Computed values

* Sc2MnPt9 (P4/mmm, tetragonal), neutral H interstitial defect, 24-atom supercell, elemental reference states: DFT-r2SCAN energy of formation 0.45 eV
* RhPdAgIn (F-43m), (110) surface, 9.0 Å film: DFT-PBEsol specific surface energy 1.47 J/m²
* Rb4AuBr3 (Cmmm, orthorhombic), neutral interstitial Br, 32-atom supercell, elemental reference states: r²SCAN+D3(BJ)-ATM (remark: doubtful: it includes the strain energy of another functional's geometry) energy of formation -1.71 eV
* TaNb6C2N5 (P-6m2, hexagonal), Pb-for-Nb substitution (site 1 of 3), x_Pb = 5.56%: MGGAC mean density of states in a window of roughly ±0.4 eV centred on E_F 0.367 states/eV per atom
* PdAl3 (Pnma), Ga substituting for Al (9-fold site), 1 in 24: r²SCAN+SOC mean density of states in a window of roughly ±0.4 eV centred on E_F 0.246 states/eV per atom
* Rh2Co8Pt (C2/m, monoclinic): PBEsol+DMFT long-time d-shell moment in the paramagnet (maximum over sites) 0.975 μ_B, max. instantaneous d moment 1.704 μ_B, quasi-particle mass in units of the bare band mass 2.445
* WS3 (P4/nmm, tetragonal): DFT-HSE06 cell volume per atom 32.0 Å3/atom
* Fe3Si (Fm-3m, cubic), Au-for-Si substitution, 1 out of 8: DFT-PBEsol mean density of states in a window of roughly ±0.4 eV centred on E_F 0.975 states/eV per atom, electron spin polarization in an energy window around E_F 6.16 %, net magnetic moment of the simulation cell (spin only) 40.47 μ_B, largest local spin magnetic moment μ_spin 2.537 μ_B
* Zr3TiN4 (I4/mmm, tetragonal), (100) surface, slab thickness = 4.5 Å: DFT-PBEsol (remark: doubtful) mean density of states in a window of roughly ±0.2 eV centred on E_F 0.477 states/eV per atom
* Mg5Zr3Ta (Imm2, orthorhombic): PET-OMAD-S (machine-learned potential) arithmetic mean of the Voigt and Reuss shear moduli 26.58 GPa, modulus of elasticity (Hill average) 68.80 GPa, highest phonon frequency at q = 0 for the cell used in the calculation 236.4 1/cm, formation energy referenced to the I4/mmm phases of Mg5Zr4 and Mg5Ta4 6.792 meV/atom, ν_VRH 0.294, polycrystalline longitudinal sound velocity 4.301 km s⁻¹
* Cd8SSe2Te5 (Pmm2), Sb substituting for Te (site 1 of 3), 1 in 10: DFT-r2SCAN (remark: doubtful) calculated largest energy gap near the Fermi level 0.415 eV
* SrMnTeO6 (P312, trigonal), neutral H interstitial defect, 27-atom host supercell: DFT-r2SCAN largest displacement magnitude among host-lattice atoms 0.209 Å
* Cs2UO4 (I4/mmm, tetragonal), (100) surface, slab thickness = 4.4 Å: HSEsol calculated smallest direct gap 3.701 eV
* Ti2TaNbAl10Hg2 (Pmm2, orthorhombic), far configuration: optB88-vdW (remark: doubtful: it includes the strain energy of another functional's geometry) defect–defect interaction energy (negative if attractive) -0.784 eV
* K2IClF2 (I4mm): DFT-HSE06 cell volume per atom 26.1 Å3/atom
* Ni4Cu3Zn (I4/mmm, tetragonal), In-for-Zn substitution, 1 out of 4: DFT-PBEsol mean density of states in a window of roughly ±0.4 eV centred on E_F 1.143 states/eV per atom